With DFT (PBEsol), we obtain for the band of the torsion of OH bonded to Si (mixed with the bend of SeH bonded to Hf; one mode per cell) at the reacting site after the step O-HfCl3* + H2Se → O-HfCl2(SeH)* + HCl (earlier: HfCl4 binds at O-H and loses Cl as HCl) on SiO₂(101) (α-cristobalite, 4.9 single silanols/nm²) (slab model with a cell area of 1.6 nm²) (remark: not checked against measurements; the product may have lower forms; less sure, as it couples to atoms that were held) an infrared intensity I⊥ (per cell, field perpendicular to the surface plane) of 0.0 km/mol.